First-principles data

Within RPBE, an added Cl atom in PdSi [Pnma] (having taken the site of one Si, which it pushed off) (remark: not checked against measurements; a lower pair with a displaced host atom isn't counted) is found to have a formation energy relative to that of Cl's most stable site (extreme Pd-rich limit, where a native defect costs no energy) of 2.22 eV, a formation energy relative to that of Cl's most stable site (extreme Si-rich limit, where a native defect costs no energy) of 1.38 eV and a formation energy relative to that of Cl's most stable site (chemical potentials midway between their two extremes) of 1.55 eV.
Within RPBE, Cl on Pt's site in PtAl2 [Fm-3m] (remark: not checked against measurements) is found to have a formation energy relative to that of Cl's most stable site (extreme Pt-rich limit, where a native defect costs no energy) of 0.10 eV.